Calculated properties

Q: What does rev-vdW-DF2 give for the band of the antisymmetric N-C stretch of CH2 bonded to C and N (mixed with the skeletal bend at CH2 bonded to two C; one mode per cell) at the reacting site after the step O-H* + SiMe3(NC4H8) → O-SiMe2(NC4H8)* + CH4 on SiO<sub>2</sub>(101) (α-cristobalite, 4.9 single silanols/nm²) (cell area 1.6 nm²) (remark: the product may have lower forms)?
A: The mean bond distance of the stretching bonds is 1.486 Å.